We ran MACE-MPA-0 (machine-learned potential) on ordered Ru₃ZnSi₁.₅Ge₀.₅ (I4mm) (remark: doubtful: the cell and its end members may not have kept one structure) and found that its formation energy referenced to the P4/mmm phases of Ru₃ZnSi₂ and Ru₃ZnGe₂ is 6.820 meV per atom.